Computed values

MACE-MPA-0 (machine-learned potential) gives monoclinic NbSSe$_2$Sn$_2$Te$_3$ in Cm (remark: doubtful: it includes the strain energy of another functional's geometry) a heat of formation of -0.36 eV per atom. r²SCAN predicts that the (110) surface of RhAuCuZn in F-43m (10.6 Å film) has a density of electronic states g(E) within roughly 0.2 eV on either side of the Fermi level of 0.349 states/eV per atom. r²SCAN gives rhombohedral Al$_7$Nb$_4$Ta$_2$ in R-3m a calculated density of 7.263 g/cm³, an average nearest-neighbor distance ⟨d$_{NN}$⟩ of 2.634 angstrom, an a-axis lattice constant of 5.145 angstrom, a lattice parameter c of 27.60 angstrom, a mean nearest-neighbour (NN) distance of tantalum for a coordination number of 8 of 2.786 angstrom and a mean nearest-neighbour (NN) distance of niobium for a coordination number of 8 of 2.945 angstrom. HSE predicts that the (10-11) surface of Rb2Sb2Al2O7 in P-3m1 (12.7 Å film) has an E$_{vac}$ − E$_{VBM}$ of 5.47 eV. MS-B86bl predicts that N substituting for S (site 3 of 5) in Zr3Ti2S10 in P-1 (1 in 20) (remark: doubtful: it includes the strain energy of another functional's geometry) has a substitutional energy of 1.68 eV. r²SCAN gives trigonal Cu$_7$Pt$_4$Rh in P-3m1 a density of electronic states g(E) within roughly 0.4 eV on either side of the Fermi level of 0.531 states/eV per atom. GGA-PBEsol gives Pt5Cu6Zn in Immm a density of electronic states g(E) within roughly 0.4 eV on either side of the Fermi level of 0.649 states/eV per atom, a G$_{VRH}$ of 66.63 GPa, a VRH Young's modulus of 180.9 GPa, a Poisson's ratio ν$_H$ in the Hill approximation of 0.357, a longitudinal sound velocity v$_l$ (polycrystalline) of 4.474 km/s and an isotropic aggregate V$_S$ of 2.107 km/s. vdW-DF-cx gives orthorhombic AsHLi$_2$Sr in Cmcm a heat of formation of -0.86 eV per atom. HSE predicts that the neutral point defect Si$_{Ni}$ in Mg$_2$Ni$_3$Si Laves phase (cell size N$_{atoms}$ = 24) has a density of electronic states g(E) within roughly 0.4 eV on either side of the Fermi level of 0.314 states/eV per atom. vdW-DF2 gives monoclinic Mo$_3$Se$_4$Te$_2$ in Cm (remark: doubtful) an average electron effective mass of 0.94 mₑ. r²SCAN gives a (10-10)-oriented surface of hexagonal AgIn$_3$Pt$_2$Y$_3$ in P-62m (t$_{film}$ = 20.0 Å) a surface energy σ of 1.40 J m-2. HSE predicts that a (001) slab of Ir$_2$Ni (~12 Å thick ({110} of the parent cubic lattice), outermost Ir replaced by Rh) has a WF of 4.14 eV.